Calculated properties

Within DFT (r2SCAN), Ba8Mn4Ta2Sb2O23 (I-4m2, no. 119) is found to have a formation enthalpy of -2.71 eV per atom.